DFT results

| compound | symmetry | method | result |
|---|---|---|---|
| Hf2NbMn9 | R-3m, No. 166 | r2SCAN with spin–orbit coupling | orbital moments (spins along a, Hf) -0.022 μB; orbital moments (spins along [0.50 1 −0.10], Hf) -0.026 μB |
| MnPd3Au2 | Cmmm, No. 65 | r2SCAN with spin–orbit coupling | orbital moments (spins along a, Mn) 0.019 μB; orbital moments (spins along c, Mn) 0.012 μB; orbital moments (spins along c, Au) 0.010 μB |
| Ti2V2Ru | I4/mmm | r2SCAN with spin–orbit coupling | orbital moments (spins along [110], V) -0.021 μB |
| V2Mo3Cr2 | C2/m, No. 12 | r2SCAN with spin–orbit coupling | orbital moments (spins along [−0.56 0 1], V) -0.020 μB; orbital moments (spins along [−0.56 0 1], Cr) -0.011 μB; orbital moments (spins along b, Cr) -0.011 μB |
| TiV2Mn3 | P4/mmm, No. 123 | r2SCAN with spin–orbit coupling | orbital moments (spins along a, Ti) -0.014 μB |
| Ti2CrIr2AuAl2 | P-4m2, No. 115 | r2SCAN with spin–orbit coupling | orbital moments (spins along c, Cr) 0.033 μB; orbital moments (spins along [110], Ti) -0.004 μB; orbital moments (spins along [110], Cr) 0.050 μB; orbital moments (spins along [110], Au) 0.009 μB |
| FeCo6 | I4/mmm, No. 139 | r2SCAN with spin–orbit coupling | orbital moments (spins along c, Fe) 0.052 μB; orbital moments (spins along a, Fe) 0.052 μB |
| TaCrPt2 | P4/mmm, No. 123 | r2SCAN with spin–orbit coupling | orbital moments (spins along c, Pt) 0.011 μB; orbital moments (spins along a, Ta) -0.068 μB; orbital moments (spins along a, Cr) 0.010 μB |
| Zr2Cr2Si2C | C2/m, No. 12 | r2SCAN with spin–orbit coupling | orbital moments (spins along [0.05 0 1], Cr) -0.004 μB; orbital moments (spins along b, Cr) -0.005 μB |
| LaFeCuSi2 | I-4m2, No. 119 | r2SCAN with spin–orbit coupling | orbital moments (spins along [110], Fe) 0.061 μB; orbital moments (spins along c, Fe) 0.060 μB |
| Na3Cr2TiTe6 | C2/m, No. 12 | r2SCAN with spin–orbit coupling | orbital moments (spins along [0.35 0 1], Cr) 0.033 μB; orbital moments (spins along [0.35 0 1], Ti) -0.040 μB; orbital moments (spins along [1 0 −0.03], Cr) 0.024 μB; orbital moments (spins along [1 0 −0.03], Ti) -0.026 μB |
| MAX-phase Mn2GaC | - | r2SCAN with spin–orbit coupling | orbital moments (spins along c, Mn) 0.019 μB; orbital moments (spins along a, Mn) 0.027 μB |